SiMe3(NHSiMe3) adsorbed on amorphous SiO2 with 2.1 OSiMe3 and 2.1 OH per nm² (coverage 0.69 per nm², intact) was studied in r²SCAN+rVV10 (remark: one small patch, and a learned potential made the glass; the surface is metastable, as it has a lower form), where its shortest hydrogen bond (N-H···O, from the adsorbate's H to the acceptor) equals 2.03 Å.
dissociative ionization of gaseous WCl₅(NCO) into WCl₄(NCO) + Cl⁺ + 2 e⁻ by electron impact was studied in ωB97M-V//ωB97X-D3(BJ) (remark: not checked against measurements; far from the other functionals), where its thermochemical threshold energy at 0 K equals 14.94 eV.